| crystal | space group | functional | remark | result |
|---|---|---|---|---|
| tetragonal W₄Si₃O₁₆ | P-4 | r2SCAN+U | the magnetic order is undecided | maximum atomic magnetic moment μ_max 0.44 μB; Js 0.09 T; energy change from FM to the most stable non-FM ordering 0.0 meV per magnetic atom |
| monoclinic La₄O₁₀ | C2/m | r2SCAN+rVV10 | the magnetic order is undecided | maximum atomic magnetic moment μ_max 0.28 μB; Js 0.00 T; energy change from FM to the most stable non-FM ordering 0.0 meV per magnetic atom |
| tetragonal CuZn₄O₅ (copper zinc oxide) | I-4 | r2SCAN+U | the magnetic order is undecided | maximum atomic magnetic moment μ_max 0.69 μB; Js 0.10 T; energy change from FM to the most stable non-FM ordering 0.3 meV per magnetic atom |
| tetragonal intermetallic ScMn₂Co₄Ga | P4/mmm | revTPSS | the magnetic order is undecided | maximum atomic magnetic moment μ_max 2.84 μB; Js 1.02 T; absolute value of the spin polarization at EF 39 % |
| tetragonal Nb₂VO₃ (niobium vanadium oxide) | P4/mmm | r2SCAN+U | - | maximum atomic magnetic moment μ_max 1.58 μB; Js 0.00 T; absolute value of the spin polarization at EF 0.00 %; energy change from FM to the most stable non-FM ordering -48 meV per magnetic atom |
| orthorhombic Gd₂W₂MoO₁₂ (gadolinium tungsten molybdenum oxide) | P2₁2₁2₁ | HSE06 | the magnetic order is undecided | maximum atomic magnetic moment μ_max 6.87 μB; Js 0.00 T; energy change from FM to the most stable non-FM ordering 0.0 meV per magnetic atom |
| PtVF8 | Pmna | r2SCAN+U+rVV10 | - | maximum atomic magnetic moment μ_max 0.75 μB; Js 0.00 T; energy change from FM to the most stable non-FM ordering -10 meV per magnetic atom |
| FeSbO4 | I41md | r2SCAN+U | - | maximum atomic magnetic moment μ_max 4.00 μB; Js 0.00 T; energy change from FM to the most stable non-FM ordering -102 meV per magnetic atom |
| rhombohedral Ba₆IrSb (barium iridium antimonide) | R3 | r²SCAN | the magnetic order is undecided | maximum atomic magnetic moment μ_max 0.06 μB; Js 0.04 T; absolute value of the spin polarization at EF 9 % |
| ZnMnS2 | Pna21 | HSE06 | - | maximum atomic magnetic moment μ_max 4.30 μB; Js 0.00 T; energy change from FM to the most stable non-FM ordering -62 meV per magnetic atom |
| monoclinic Ti₂Cu₃Na₆GeO₁₂ | C2/m | r2SCAN+U | the magnetic order is undecided | maximum atomic magnetic moment μ_max 0.69 μB; Js 0.14 T; energy change from FM to the most stable non-FM ordering 0.0 meV per magnetic atom |
| trigonal V₂B₃N₂F₇ | P312 | r2SCAN+U+rVV10 | the magnetic order is undecided | maximum atomic magnetic moment μ_max 2.30 μB; Js 0.19 T; energy change from FM to the most stable non-FM ordering -90 meV per magnetic atom |